Calculations on the band of the symmetric Si-O stretch of O bonded to C and Si (mixed with the motion of the slab's own bonds; the lower in wavenumber of 2 such; one mode per cell) at the reacting site after the step O-H* + SiPh(OMe)3 → O-SiPh(OMe)2* + MeOH on α-cristobalite SiO2(101) surface with 4.9 single silanol groups per nm² (simulation cell of 1.6 nm²) with r²SCAN+rVV10 (remark: such values missed their lab check in r2SCAN+rVV10; the product may have lower forms; less sure, as it couples to atoms that were held) yield a harmonic wavenumber of 656 cm-1. With ωB97M-V//ωB97X-D3(BJ), we obtain for gas-phase IF3 fragmenting into IF2 and atomic fluorine (remark: not checked against measurements) a bond dissociation energy at 0 K of 2.97 eV.